tetragonal HfTiSi (P4/nmm, #129) | DFT (PBEsol) | phonon-limited resistivity at 300 K: 33.7 μΩ cm
orthorhombic Li₃HF₂ (Immm, #71) | DFT (r2SCAN) (remark: doubtful) | hole mass (harmonic mean over directions): 1.470 m_e
tetragonal ScPtPd₂ (P4/mmm, #123) | rev-vdW-DF2 | volume: 15.8 Å³/atom
monoclinic Rb₃La₃S₃Te₂Se (Cm, #8) | DFT (PBEsol) (remark: doubtful) | mean electron mass: 0.64 m_e
Sc2InGaN4 (Cmmm), +3.6% biaxial strain in the (100) plane | DFT (PBEsol) | volume: 11.8 Å³/atom
CSi4 (I-4m2) | TASK | calculated band gap: 0.00 eV; vs measured: Si0.8C0.2 (alloy, amorphous): band gap 2.0 eV (film, plasma-deposited from SiH4 and C2H4)
Ti3InN (Pmmm) | WC | energy of formation: -1.09 eV/atom
orthorhombic ordered Na₂AgBr₁.₅Cl₁.₅ (Amm2, #38) | DSH | calculated band gap: 5.03 eV
orthorhombic ordered FrNa₃Te₁.₅Se₀.₅ (Fmm2, #42) | DFT (r2SCAN) | volume: 38.3 Å³/atom
pyrite-type RuS₂ (Pa3̄, #205), at 3 GPa | DFT (r2SCAN) | shear modulus (Hill average): 136.5 GPa | Young's modulus (Hill average): 332.9 GPa | elastic constant C11: 455.7 GPa | elastic constant C12: 68.64 GPa | elastic constant C44: 107.7 GPa
hexagonal LaTeF (P6₃/mmc, #194) | DFT (r2SCAN) (remark: without LO-TO splitting) | top optical phonon: 256 cm-1
rhombohedral ordered Zr₀.₂₅Ti₀.₇₅S₂ (R3̄m, #166) | DFT (PBEsol) | bulk modulus: 50 GPa